Computed values

[LAK with a full core hole on r2SCAN geometries] amorphous In-Zn oxide (In:Zn = 5:1), O atom (neighbours Zn at 1.92 Å (which has 4 O), In at 2.04 Å (4 O), In at 2.07 Å (5 O)), defect-free, quenched sample 4, 1 eV broadening, energy scale calibrated to ZnO's measured peak (remark: not checked against measurements; a learned potential made the glass): O K-edge XANES peak height (absolute cross section, peak 1 of 4) = 1.05 Mb, O K-edge absorption cross section at the 2nd of 4 peaks = 0.57 Mb, O K-edge XANES intensity at the top of peak 3 of 4 (as a cross section) = 0.61 Mb, maximum cross-section of the 4th of 4 peaks in the O K-edge absorption spectrum = 0.45 Mb